Within DFT-HSE06, IrSb in P63/mmc (uniaxially strained by +1.2% along [1-100]) is found to have a minimum optical phonon frequency ω_min at the Γ point (imaginary modes negative) of 44.69 cm-1. Ga3RhBa in I4mm was studied in optB88-vdW (remark: doubtful: it includes the strain energy of another functional's geometry), where its heat of formation equals -0.53 eV/atom. Within DFT (LDA), CuTaSi2 in P4/nmm is found to have an electronic density of states near the Fermi level (within about 0.2 eV) of 0.195 states/eV per atom. Within DFT-r2SCAN, Hf2CCd in R3m (on the lattice of Hf2CSn) is found to have an intrinsic resistivity at 300 K of 34.2 μΩ cm. GaIn4P3Sb2 in R3m (at 4 GPa) was studied in DFT-r2SCAN (remark: without LO-TO splitting), where its ω_max(Γ) equals 346 cm-1. SrBaI2Cl2 in R3m was studied in DFT-HSE06, where its heat of formation equals -2.29 eV/atom. Within WC, Al3V2Nb in C2/m is found to have a calculated band gap of 0.00 eV. CuLaMgP2 in P3m1 was studied in DFT (LDA), where its atomic volume equals 19.5 Å³ per atom. Within DFT (LDA), GaIn3Te2SeS in Cm is found to have a heat of formation of -0.42 eV/atom. Within r2SCAN+rVV10, MoTiWS6 in P3m1 is found to have an atomic volume of 18.4 Å³ per atom. Mo10TiTa in P-1 was studied in HSE12s, where its atomic volume equals 15.5 Å³ per atom. HfZnAl2 in I4/mmm was studied in BEEF-vdW, where its electronic density of states near the Fermi level (within about 0.2 eV) equals 0.666 states/eV per atom, its average vF equals 4.889 10⁵ m/s, its orientationally averaged unscreened plasma frequency equals 5.384 eV, its in-plane Drude plasma frequency equals 5.381 eV, its free-carrier plasma energy in the c direction equals 5.390 eV and its bulk resistivity × MFP, directional mean equals 9.975 10⁻¹⁶ Ω m². Within DFT-PBEsol, MgPbSn4Se5S in Pm is found to have a Hill-averaged shear modulus GH of 24.16 GPa, a VRH Young's modulus of 61.73 GPa, a highest Γ-point phonon frequency of the simulation cell of 217.5 cm-1, a polycrystalline Poisson's ratio ν (Hill average) of 0.277, a longitudinal sound velocity vl (polycrystalline) of 3.575 km s⁻¹ and a speed of sound (shear waves, polycrystal) of 1.985 km s⁻¹. Within DFT-HSE06, HfLi2RbCsSe4 in P2 is found to have a calculated band gap of 3.52 eV. CuPtMo2 in Pmm2 was studied in rSCAN, where its electronic density of states near the Fermi level (within about 0.2 eV) equals 0.551 states/eV per atom and its average vF equals 4.121 10⁵ m/s. eta-Sn4Au in Ccce (uniaxially strained by +0.8% along [001]) was studied in r2SCAN+SOC, where its calculated band gap equals 0.00 eV.